Computed values

Q: What does DFT-PBE give for Ba2TiSnO6 in Pmm2 (+2.4% biaxial strain in the (100) plane) (remark: doubtful)?
A: The hole mass (harmonic mean over directions) is 1.181 m_e.